Formula, Space group, Functional, Compression modulus [GPa]
TiTa3, Fm-3m, PBEsol, 181
ZnGe3C2, P3m1, PET-MAD-S 1.6 (machine-learned potential), 96
Al3ZnCo4, P4/mmm, PET-OMat-S (machine-learned potential), 172
CoFeTaTi, F-43m, EAM (force field), 162
CoRuZrGe, P-43m, MACE-MPA-0 (machine-learned potential), 207
NaCl-type NpN, -, MACE-MPA-0 (machine-learned potential), 177
NiAs-type SnPt, -, PET-OMat-S (machine-learned potential), 121
PdTe, F-43m, PBEsol, 81
TlSbF4, C2, PBEsol, 14
Zn6TeS5, P31m, PBEsol, 72
In2Al3AsP4, R3m, PBEsol, 75
AuFe4Ti5, P4/mmm, PBEsol, 194
NiAlO3, R3c, PBEsol, 238
Cd4MgS4Te, Imm2, PBEsol, 56
NaLiWO4, I-4, PET-OMat-S (machine-learned potential), 28
GaZn5Mn2, Pbam, r2SCAN, 102
Ta2BaS6, C2/m, PET-OMat-S (machine-learned potential), 43
CaCuZnGe2, I-4m2, HSE12, 74
Ru3Zr3GeSi2, P-62m, SevenNet-0 (machine-learned potential), 186
AlBa2O4, I4/mmm, HSE06, 94
Cu2Zr2GeSiSb2, P-4m2, HSE06, 108
CuPtRhTi, Pmmm, PET-OMat-S (machine-learned potential), 202
NbTiLaO6, P-31c, PBEsol, 146
MgSrBaH6, P3m1, PBEsol, 45
beta1-UK2F6, -, r2SCAN, 52
AlGaSc2N4, Cm, PBEsol, 216
HgZnSSe, P2/m, PET-OMAD-S (machine-learned potential), 83
Ni3Pt2CoFe6, P4mm, PET-OMat-S (machine-learned potential), 177
Cd5MgSe4Te2, P3m1, r2SCAN, 47
V8N, P42/mnm, PBEsol, 218
Mn4LaCaAs4, P4/mmm, PBEsol, 97
ScGa5N6, Pmm2, PBEsol, 178